Calculated properties

CoMn3Pb2V2 in #160 / PBEsol (remark: without LO-TO splitting) / ω_max(Γ): 277 cm⁻¹
In2BiTe in P4/mmm / HSE06 (remark: without LO-TO splitting) / ω_max(Γ): 118 cm⁻¹